DFT results

| Crystal | System | Theory | Remark | Result |
|---|---|---|---|---|
| amorphous In-Ga-Zn oxide (In:Ga:Zn = 3:1:2) | In atom (bonded to 5 O; 3.52 Å from the defect) at an O vacancy holding two H (charge +2; as one H on metal and a hydroxyl; the missing O was bonded to 4 In; nearest metals In at 2.0 Å, In at 2.2 Å, In at 2.3 Å, In at 2.5 Å and Ga at 3.5 Å) | LAK on r2SCAN geometries | such values missed their lab check, which had only other elements; a learned potential made the glass; includes a lasting rearrangement of the glass | C_Q(¹¹⁵In) -250 MHz |
| amorphous InGaZnO4 of low density (4.75 g/cm³) | In atom (bonded to 6 O at 2.14 to 2.29 Å), defect-free, quenched sample 8 | LAK on r2SCAN geometries | such values missed their lab check, which had only other elements; a learned potential made the glass; the sign means little, as η is near 1 | C_Q(¹¹⁵In) -135 MHz |
| amorphous In-Ga-Zn-O (In:Ga:Zn = 1:3:6) | In atom (bonded to 4 O; to 5 O without the defect; 3.66 Å from the defect) at interstitial H (charge -1; as H on metal; nearest metals Ga at 1.6 Å, Zn at 1.9 Å, Ga at 2.5 Å, Zn at 3.2 Å and Zn at 3.5 Å) | HSE06 on r2SCAN geometries | such values missed their lab check, which had only other elements; a learned potential made the glass; usually not the lowest form at this charge | C_Q(¹¹⁵In) 258 MHz |
| amorphous In-Ga-Zn-O (In:Ga:Zn = 4:1:1) | In atom (bonded to 6 O; 2.46 Å from the defect) at interstitial H (charge -1; as a hydroxyl; nearest metals In at 2.3 Å, Zn at 2.4 Å, In at 2.5 Å, Zn at 2.5 Å and In at 2.7 Å) | LAK on r2SCAN geometries | such values missed their lab check, which had only other elements; a learned potential made the glass; it may ionize in a larger cell; metals trap two of the electrons, and in HSE06 such forms are almost never as stable as charge +1 | C_Q(¹¹⁵In) 261 MHz |
| a-InZnO (In:Zn = 1:3) | In atom (bonded to 5 O at 2.08 to 2.27 Å), quenched, defect-free, sample ID 4 | r²SCAN | such values missed their lab check, which had only other elements; a learned potential made the glass | C_Q(¹¹⁵In) -78 MHz; η_Q 0.27 |
| amorphous In-Zn oxide (In:Zn = 1:5) | In atom (with a share of the trapped electrons; neighbours O at 2.09, 2.22, 2.23 and 2.31 Å; nearest metal In at 2.80 Å; 2.11 Å from the defect) at an O vacancy holding one H (charge -1; as H on metal; the missing O was bonded to 3 In; nearest metals In at 2.1 Å, In at 2.1 Å, In at 2.3 Å, In at 3.5 Å and Zn at 3.5 Å) | r²SCAN | such values missed their lab check, which had only other elements; a learned potential made the glass; it may ionize in a larger cell; metals trap two of the electrons, and in HSE06 such forms are almost never as stable as charge +1 | C_Q(¹¹⁵In) -182 MHz; η_Q 0.88 |
| a-InGaO (In:Ga = 1:1) | In atom (bonded to 6 O; 3.73 Å from the defect) at an O vacancy holding one H (charge -1; as H on metal; the missing O was bonded to 1 In and 2 Ga; nearest metals Ga at 1.9 Å, Ga at 2.0 Å, In at 2.2 Å, In at 3.1 Å and Ga at 3.2 Å) | r²SCAN | such values missed their lab check, which had only other elements; a learned potential made the glass; it may ionize in a larger cell; metals trap two of the electrons, and in HSE06 such forms are almost never as stable as charge +1 | C_Q(¹¹⁵In) -160 MHz; η_Q 0.46 |
| amorphous In2O3 | In atom (bonded to 6 O at 2.11 to 2.52 Å), defect-free, quenched sample 4 | HSE06 on r2SCAN geometries | such values missed their lab check, which had only other elements; a learned potential made the glass | C_Q(¹¹⁵In) -197 MHz |
| a-InGaO (In:Ga = 3:1) | In atom (bonded to 5 O; 2.81 Å from the defect) at interstitial H (charge +1; as a hydroxyl; nearest metals In at 2.5 Å, In at 2.6 Å, In at 2.8 Å, In at 2.9 Å and In at 2.9 Å) | r²SCAN | such values missed their lab check, which had only other elements; a learned potential made the glass | C_Q(¹¹⁵In) 162 MHz; η_Q 0.23 |
| amorphous In-Ga-Zn-O (In:Ga:Zn = 5:1:3) | In atom (neighbours O at 2.06, 2.15, 2.18, 2.20 and 2.23 Å; nearest metal Zn at 2.95 Å; 3.83 Å from the defect) at interstitial H (charge +1; as a hydroxyl; nearest metals Zn at 2.3 Å, In at 2.6 Å, In at 2.7 Å, In at 2.8 Å and In at 2.9 Å) | r²SCAN | such values missed their lab check, which had only other elements; a learned potential made the glass | C_Q(¹¹⁵In) 313 MHz; η_Q 0.67 |
| amorphous In-Ga-Zn-O (In:Ga:Zn = 1:2:1) | In atom (bonded to 5 O at 2.01 to 2.23 Å), quenched, defect-free, sample ID 4 | LAK on r2SCAN geometries | such values missed their lab check, which had only other elements; a learned potential made the glass | C_Q(¹¹⁵In) -265 MHz |
| amorphous In-Ga-Zn-O (In:Ga:Zn = 3:1:1) | In atom (bonded to 6 O; 3.65 Å from the defect) at an O vacancy (charge 0; the missing O was bonded to 2 In, 1 Ga and 1 Zn; nearest metals In at 1.4 Å, Ga at 1.7 Å, Zn at 2.5 Å, In at 2.5 Å and In at 3.7 Å) | LAK on r2SCAN geometries | such values missed their lab check, which had only other elements; a learned potential made the glass | C_Q(¹¹⁵In) 103 MHz |
| amorphous In-Ga-Zn oxide (In:Ga:Zn = 10:1:1) | In atom (bonded to 5 O; 3.08 Å from the defect) at an O vacancy (charge +2; the missing O was bonded to 3 In; nearest metals In at 1.7 Å, In at 2.3 Å, In at 2.4 Å, In at 3.1 Å and In at 3.3 Å) | r²SCAN | such values missed their lab check, which had only other elements; a learned potential made the glass; includes a lasting rearrangement of the glass | C_Q(¹¹⁵In) 279 MHz; η_Q 0.32 |
| amorphous In-Ga-Zn-O (In:Ga:Zn = 2:1:1) | In atom (bonded to 6 O; 3.90 Å from the defect) at an O vacancy holding one H (charge -1; as H on metal; the missing O was bonded to 3 In and 1 Ga; nearest metals In at 1.8 Å, In at 2.4 Å, Ga at 2.6 Å, In at 3.5 Å and In at 3.6 Å) | LAK on r2SCAN geometries | such values missed their lab check, which had only other elements; a learned potential made the glass; it may ionize in a larger cell; metals trap two of the electrons, and in HSE06 such forms are almost never as stable as charge +1; includes a lasting rearrangement of the glass | C_Q(¹¹⁵In) 229 MHz |
| a-InZnO (In:Zn = 5:1) | In atom (bonded to 6 O; 3.24 Å from the defect) at an O vacancy (charge +2; the missing O was bonded to 3 In; nearest metals In at 2.0 Å, In at 2.3 Å, In at 2.7 Å, In at 3.2 Å and In at 3.3 Å) | LAK on r2SCAN geometries | such values missed their lab check, which had only other elements; a learned potential made the glass | C_Q(¹¹⁵In) 304 MHz |
| amorphous In-Ga-Zn-O (In:Ga:Zn = 4:2:3) | In atom (bonded to 5 O at 2.08 to 2.23 Å), quenched, defect-free, sample ID 2 | LAK on r2SCAN geometries | such values missed their lab check, which had only other elements; a learned potential made the glass | C_Q(¹¹⁵In) -91 MHz |
| a-InZnO (In:Zn = 2:1) | In atom (bonded to 6 O; 3.47 Å from the defect) at interstitial H (charge -1; as H on metal; nearest metals Zn at 1.6 Å, Zn at 1.7 Å, In at 3.0 Å, Zn at 3.3 Å and In at 3.4 Å) | r²SCAN | such values missed their lab check, which had only other elements; a learned potential made the glass; usually not the lowest form at this charge | C_Q(¹¹⁵In) -215 MHz; η_Q 0.22 |
| amorphous In-Ga-Zn-O (In:Ga:Zn = 3:2:1) | In atom (bonded to 5 O; 3.87 Å from the defect) at an O vacancy (charge 0; the missing O was bonded to 2 In and 2 Ga; nearest metals In at 2.1 Å, In at 2.1 Å, Ga at 2.1 Å, Ga at 2.4 Å and In at 3.5 Å) | r²SCAN | such values missed their lab check, which had only other elements; a learned potential made the glass | C_Q(¹¹⁵In) 282 MHz; η_Q 0.06 |
| a-InGaO (In:Ga = 1:2) | In atom (with a share of the trapped electrons; neighbours O at 2.21, 2.32 and 2.37 Å; H at 2.26 Å; nearest metal Ga at 3.14 Å; 2.02 Å from the defect) at an O vacancy holding one H (charge -1; as H on metal; the missing O was bonded to 1 In and 3 Ga; nearest metals In at 2.0 Å, Ga at 2.1 Å, Ga at 2.2 Å, Ga at 2.4 Å and Ga at 3.2 Å) | r²SCAN | such values missed their lab check, which had only other elements; a learned potential made the glass; metals trap two of the electrons, and in HSE06 such forms are almost never as stable as charge +1 | C_Q(¹¹⁵In) -260 MHz; η_Q 0.41 |
| amorphous In-Ga-Zn oxide (In:Ga:Zn = 1:1:4) | In atom (bonded to 5 O; 3.62 Å from the defect) at interstitial H (charge -1; as a hydroxyl; nearest metals Zn at 2.3 Å, In at 2.6 Å, Ga at 2.7 Å, In at 2.8 Å and Ga at 2.8 Å) | LAK on r2SCAN geometries | such values missed their lab check, which had only other elements; a learned potential made the glass; it may ionize in a larger cell; metals trap two of the electrons, and in HSE06 such forms are almost never as stable as charge +1 | C_Q(¹¹⁵In) 226 MHz |
| amorphous In-Ga-Zn-O (In:Ga:Zn = 2:2:1) | In atom (bonded to 6 O at 2.13 to 2.24 Å), quenched, defect-free, sample ID 5 | LAK on r2SCAN geometries | such values missed their lab check, which had only other elements; a learned potential made the glass | C_Q(¹¹⁵In) 136 MHz |
| amorphous In-Ga-Zn-O (In:Ga:Zn = 2:3:1) | In atom (bonded to 5 O; 3.75 Å from the defect) at an O vacancy holding one H (charge -1; as H on metal; the missing O was bonded to 1 In and 2 Ga; nearest metals Ga at 2.0 Å, In at 2.1 Å, Ga at 2.2 Å, Ga at 2.6 Å and Ga at 3.4 Å) | LAK on r2SCAN geometries | such values missed their lab check, which had only other elements; a learned potential made the glass; it may ionize in a larger cell; metals trap two of the electrons, and in HSE06 such forms are almost never as stable as charge +1 | C_Q(¹¹⁵In) 232 MHz |
| a-InZnO (In:Zn = 1:1) | In atom (bonded to 5 O and 1 H; to 5 O without the defect; 2.04 Å from the defect) at interstitial H (charge -1; as H on metal; nearest metals In at 1.8 Å, In at 2.0 Å, In at 2.9 Å, In at 2.9 Å and In at 3.0 Å) | r²SCAN | such values missed their lab check, which had only other elements; a learned potential made the glass; usually not the lowest form at this charge | C_Q(¹¹⁵In) 167 MHz; η_Q 0.45 |
| amorphous In-Ga-Zn-O (In:Ga:Zn = 2:1:3) | In atom (bonded to 6 O at 2.09 to 2.47 Å), quenched, defect-free, sample ID 2 | LAK on r2SCAN geometries | such values missed their lab check, which had only other elements; a learned potential made the glass; the sign means little, as η is near 1 | C_Q(¹¹⁵In) -227 MHz |